First-principles data

According to DFT-PBEsol, Mo₂W₂V₇ (space group C2/m) has a ΔH_f of -0.08 eV per atom. At the r2SCAN+rVV10 level, CrCu8 (space group I4/mmm) shows a ΔH_f of 0.07 eV per atom. At the optB88-vdW level, Y4Rh2Au (space group R-3m) (remark: doubtful: it includes the strain energy of another functional's geometry) shows a ΔH_f of -0.80 eV per atom. At the DFT-HSE06 level, MgY2Rh3 (space group P-3m1) (remark: doubtful: it includes the strain energy of another functional's geometry) shows a ΔH_f of -0.94 eV per atom. At the MS0 level, YInO3 (space group P63cm) (remark: doubtful: it includes the strain energy of another functional's geometry) shows a ΔH_f of -2.79 eV per atom. At the SG4 level, L10 HgPt (remark: doubtful: it includes the strain energy of another functional's geometry) shows a ΔH_f of -0.02 eV per atom. According to DFT-r2SCAN, ordered Cd₀.₂₅Hg₀.₇₅Sn₀.₅Si₀.₅P₂ (space group C2) has a ΔH_f of -0.05 eV per atom. At the PET-OMAD-S (machine-learned potential) level, Ag3Al (space group C2/m) shows a ΔH_f of -0.09 eV per atom. At the DFT-HSE06 level, ordered Nb₂WSi₀.₅Ge₁.₅ (space group Amm2) shows a ΔH_f of -0.36 eV per atom. At the DFT-PBEsol level, Ca₅Ba₄Se₃Te₆ (space group C2) shows a ΔH_f of -1.76 eV per atom. According to DFT-r2SCAN, Al₅Ni₂Rh₂Ir (space group P4/mmm) has a ΔH_f of -0.95 eV per atom. At the DFT-r2SCAN level, Ti6Al2C (space group Fm-3m) shows a ΔH_f of -0.47 eV per atom. According to rMS-RPBEl, Ir₂CaB₂ (space group Fddd) (remark: doubtful: it includes the strain energy of another functional's geometry) has a ΔH_f of -0.60 eV per atom. According to DFT-HSE06, ordered K₂AgAuSe₀.₅S₁.₅ (space group Imm2) has a ΔH_f of -0.73 eV per atom. At the DFT-r2SCAN level, Sn₈Au₄CuCo (space group P1̄) shows a ΔH_f of -0.07 eV per atom. At the r2SCAN+D3(BJ) level, Zn₃Cd₂MgO₆ (space group P31m) shows a ΔH_f of -1.67 eV per atom. At the DFT (LDA) level, MoTiN₂ (space group P3̄m1) (remark: doubtful: it includes the strain energy of another functional's geometry) shows a ΔH_f of -1.41 eV per atom. According to DFT-r2SCAN, Ag3Hg2In3Te8 (space group P-4) has a ΔH_f of -0.33 eV per atom. According to DFT (LDA), VCsCl₆ (space group F4̄3m) (remark: doubtful: it includes the strain energy of another functional's geometry) has a ΔH_f of -1.47 eV per atom. At the PET-OMat-S+D3(BJ) (machine-learned potential) level, InCs₂Br₅ (space group I4mm) shows a ΔH_f of -1.63 eV per atom. According to DFT-r2SCAN, In3Ga2As3PSb (space group Cm) has a ΔH_f of -0.31 eV per atom. At the DFT-r2SCAN level, AlNiPtCo (space group R3m) (remark: doubtful: it includes the strain energy of another functional's geometry) shows a ΔH_f of -0.18 eV per atom. According to MS1, Al₂Ga₄N₃As₂P (space group R3) (remark: doubtful: it includes the strain energy of another functional's geometry) has a ΔH_f of -0.31 eV per atom. According to LDA+SOC, ScBiTe₃ (space group R3m) (remark: doubtful: it includes the strain energy of another functional's geometry) has a ΔH_f of -0.32 eV per atom.